Simulation summary

| Compound | Symmetry | System | Method | Remark | Result |
|---|---|---|---|---|---|
| tantalum nitride | P-6m2 | WC prototype, isotropic in-plane tensile strain in (11-20), out-of-plane dimension relaxed | r2SCAN | - | mean in-plane Cauchy stress at a biaxial strain of 12% 53.6 GPa; mean in-plane Cauchy stress at a biaxial strain of 14% 53.0 GPa; mean in-plane Cauchy stress at a biaxial strain of 16% 27.9 GPa |
| aluminum nitride | P63mc | wurtzite phase, (0001) biaxial tension, equal in-plane strains, zero stress normal to the plane | RPBE | - | mean in-plane Cauchy stress at a biaxial strain of 10% 11.8 GPa |
| nickel monoaluminide | Pm-3m | biaxial tension, ε_xx = ε_yy, σ_zz = 0, z ⊥ (100) | PBEsol | - | mean in-plane Cauchy stress at a biaxial strain of 0.8% 1.48 GPa; mean in-plane Cauchy stress at a biaxial strain of 2% 3.82 GPa; mean in-plane Cauchy stress at a biaxial strain of 4% 7.70 GPa; mean in-plane Cauchy stress at a biaxial strain of 6% 11.4 GPa |
| aluminum oxide | R-3c | corundum structure, equibiaxial tensile strain in the (10-10) plane, out-of-plane stress relaxed | PBEsol | past the first instability in r2SCAN | mean in-plane Cauchy stress at a biaxial strain of 11.5% 23.5 GPa; mean in-plane Cauchy stress at a biaxial strain of 12% 14.7 GPa |
| cobalt disilicide | Fm-3m | CaF2 prototype, biaxial strain ε_xx = ε_yy > 0 with σ_zz = 0, z normal to (111) | r2SCAN | past the first instability in r2SCAN | mean in-plane Cauchy stress at a biaxial strain of 18% 33.3 GPa; mean in-plane Cauchy stress at a biaxial strain of 20% 33.3 GPa; mean in-plane Cauchy stress at a biaxial strain of 22% 32.9 GPa; mean in-plane Cauchy stress at a biaxial strain of 24% 32.3 GPa |
| nickel monosilicide | Pnma | MnP-type cell with c > a > b, balanced biaxial tensile strain in (010), normal direction unconstrained | RPBE | not well converged with the k-mesh, so an early peak may not be real | mean in-plane Cauchy stress at a biaxial strain of 4% 2.50 GPa; mean in-plane Cauchy stress at a biaxial strain of 6% 4.25 GPa |
| ruthenium aluminide | Pm-3m | biaxial tension, ε_xx = ε_yy, σ_zz = 0, z ⊥ (111) | RPBE | - | mean in-plane Cauchy stress at a biaxial strain of 0.8% 3.07 GPa; mean in-plane Cauchy stress at a biaxial strain of 2% 7.37 GPa; mean in-plane Cauchy stress at a biaxial strain of 4% 13.7 GPa; mean in-plane Cauchy stress at a biaxial strain of 6% 18.9 GPa; mean in-plane Cauchy stress at a biaxial strain of 8% 23.1 GPa |
| tungsten | Im-3m | biaxial tension, ε_xx = ε_yy, σ_zz = 0, z ⊥ (111) | PBEsol | - | mean in-plane Cauchy stress at a biaxial strain of 0.8% 4.30 GPa; mean in-plane Cauchy stress at a biaxial strain of 2% 10.6 GPa; mean in-plane Cauchy stress at a biaxial strain of 4% 20.2 GPa; mean in-plane Cauchy stress at a biaxial strain of 6% 28.6 GPa; mean in-plane Cauchy stress at a biaxial strain of 8% 35.7 GPa; mean in-plane Cauchy stress at a biaxial strain of 10% 41.5 GPa |
| gallium(III) oxide | C2/m | β-gallia type, b < c < a setting, β = 104°, biaxially strained with ε_xx = ε_yy ≥ 0 and σ_zz = 0, z normal to (100) | PBEsol | past the first instability in r2SCAN | mean in-plane Cauchy stress at a biaxial strain of 8% 15.0 GPa; mean in-plane Cauchy stress at a biaxial strain of 8.8% 15.5 GPa; mean in-plane Cauchy stress at a biaxial strain of 9.4% 15.5 GPa; mean in-plane Cauchy stress at a biaxial strain of 9.7% 15.4 GPa; mean in-plane Cauchy stress at a biaxial strain of 10% 14.6 GPa |
| carbon | Fd-3m | biaxial tension, ε_xx = ε_yy, σ_zz = 0, z ⊥ (111) | PBEsol | - | mean in-plane Cauchy stress at a biaxial strain of 0.8% 9.85 GPa; mean in-plane Cauchy stress at a biaxial strain of 2% 23.3 GPa; mean in-plane Cauchy stress at a biaxial strain of 4% 42.5 GPa; mean in-plane Cauchy stress at a biaxial strain of 6% 58.0 GPa; mean in-plane Cauchy stress at a biaxial strain of 8% 70.4 GPa; mean in-plane Cauchy stress at a biaxial strain of 10% 80.1 GPa |
| titanium nitride | Fm-3m | biaxial tension, ε_xx = ε_yy, σ_zz = 0, z ⊥ (110) | PBEsol | - | mean in-plane Cauchy stress at a biaxial strain of 0.8% 4.93 GPa; mean in-plane Cauchy stress at a biaxial strain of 2% 11.7 GPa; mean in-plane Cauchy stress at a biaxial strain of 4% 21.6 GPa; mean in-plane Cauchy stress at a biaxial strain of 6% 30.0 GPa; mean in-plane Cauchy stress at a biaxial strain of 8% 37.4 GPa |
| silica | P3121 | low-quartz structure, stretched by the same strain along both in-plane axes of (0001), thickness free to change | RPBE | - | mean in-plane Cauchy stress at a biaxial strain of 0.8% 0.65 GPa; mean in-plane Cauchy stress at a biaxial strain of 2% 1.92 GPa; mean in-plane Cauchy stress at a biaxial strain of 2.5% 2.65 GPa; mean in-plane Cauchy stress at a biaxial strain of 3% 3.38 GPa; mean in-plane Cauchy stress at a biaxial strain of 4% 4.84 GPa; mean in-plane Cauchy stress at a biaxial strain of 6% 7.70 GPa |
| iridium | Fm-3m | biaxial tension, ε_xx = ε_yy, σ_zz = 0, z ⊥ (110) | RPBE | - | mean in-plane Cauchy stress at a biaxial strain of 0.8% 5.50 GPa; mean in-plane Cauchy stress at a biaxial strain of 2% 13.0 GPa; mean in-plane Cauchy stress at a biaxial strain of 4% 23.5 GPa; mean in-plane Cauchy stress at a biaxial strain of 6% 31.6 GPa |
| lithium tantalate | R3c | LiNbO3 prototype, isotropic in-plane tensile strain in (10-10), out-of-plane dimension relaxed | r2SCAN | past the first instability in r2SCAN | mean in-plane Cauchy stress at a biaxial strain of 6% 12.8 GPa; mean in-plane Cauchy stress at a biaxial strain of 8% 13.4 GPa; mean in-plane Cauchy stress at a biaxial strain of 9% 13.2 GPa; mean in-plane Cauchy stress at a biaxial strain of 10% 12.3 GPa |
| titanium disilicide | Fddd | C54 structure, axes b < a < c, in biaxial tension in (010), equal strains in the plane, free along its normal | r2SCAN | - | mean in-plane Cauchy stress at a biaxial strain of 0.8% 2.96 GPa; mean in-plane Cauchy stress at a biaxial strain of 2% 6.95 GPa; mean in-plane Cauchy stress at a biaxial strain of 4% 12.4 GPa; mean in-plane Cauchy stress at a biaxial strain of 6% 16.5 GPa; mean in-plane Cauchy stress at a biaxial strain of 8% 19.0 GPa |
| lithium niobate | R3c | LiNbO3 prototype, isotropic in-plane tensile strain in (10-10), out-of-plane dimension relaxed | PBEsol | - | mean in-plane Cauchy stress at a biaxial strain of 8% 9.93 GPa; mean in-plane Cauchy stress at a biaxial strain of 8.5% 9.81 GPa; mean in-plane Cauchy stress at a biaxial strain of 9% 9.47 GPa; mean in-plane Cauchy stress at a biaxial strain of 10% 8.70 GPa |
| tungsten disilicide | I4/mmm | C11b, (001) biaxial tension, in-plane ε_1 = ε_2, out-of-plane σ_3 = 0 | RPBE | - | mean in-plane Cauchy stress at a biaxial strain of 12% 33.2 GPa |